First-principles data

At the B2GP-PLYP-D3(BJ)//ωB97X-D3(BJ) level, the gas-phase dissociation CoCp(CO)(PH3) → Co(CO)(PH3) + Cp (remark: not checked against measurements; spin-contaminated) shows an energy required to break the bond at T = 0 K of 3.73 eV.
According to r²SCAN-D4//ωB97X-D3(BJ), the gas-phase dissociation BCl3(NHMe2) → BCl2(NHMe2) + Cl (remark: not checked against measurements) has an energy required to break the bond at T = 0 K of 4.78 eV.
According to r²SCAN-D4//ωB97X-D3(BJ), the gas-phase bond fission of SiH(SH) yielding Si(SH) + H (remark: not checked against measurements) has an energy required to break the bond at T = 0 K of 3.05 eV.
At the PBE0-D3(BJ)//ωB97X-D3(BJ) level, the gas-phase bond fission of AsH2(CF3) yielding AsH(CF3) + H (remark: not checked against measurements) shows an energy required to break the bond at T = 0 K of 3.04 eV.
At the B2GP-PLYP-D3(BJ)//ωB97X-D3(BJ) level, the gas-phase dissociation MeC≡CMe → CH3CCCH2 + H (parent molecule: 2-butyne) (remark: not checked against measurements) shows an energy required to break the bond at T = 0 K of 3.78 eV.
According to B2GP-PLYP-D3(BJ)//ωB97X-D3(BJ), the gas-phase dissociation SeCl(NHMe) → SeCl + NHMe (remark: not checked against measurements) has an energy required to break the bond at T = 0 K of 2.48 eV.
According to r²SCAN-D4//ωB97X-D3(BJ), the dissociation of gaseous SnF2(NH2)2 into SnF2(NH2) and NH2 (remark: not checked against measurements) has an energy required to break the bond at T = 0 K of 2.76 eV.
At the PBE0-D3(BJ)//ωB97X-D3(BJ) level, the gas-phase dissociation AlCl2(OEt) → AlCl2 + OEt (remark: not checked against measurements; a structure keeps a stray imaginary mode) shows an energy required to break the bond at T = 0 K of 4.52 eV.